According to DFT-PBEsol, ThCu₂Ge₂ (I4/mmm) has a formation energy of -0.5 eV per atom. At the DFT-r2SCAN level, K₂NiP₂ (Cmcm) shows a formation energy of -0.6 eV per atom.